Calculated properties

Calculations on W migration by the interstitial mechanism in ZrSiO4 (I41/amd) (path: the lowest for long-range travel along one line, charge +2) with HSE (remark: a change of spin could lower the barrier; the supercell may bias an open shell's anisotropy; not checked against measurements) yield a strain derivative of the migration barrier for biaxial strain in the (001) plane (tensile positive) of -159 meV/%, a minimum strain derivative of the migration barrier over orientations, uniaxial stress along [100] (tensile strain positive) of -82 meV/% and a maximum strain derivative of the migration barrier over orientations, uniaxial stress along [100] (tensile strain positive) of -70 meV/%.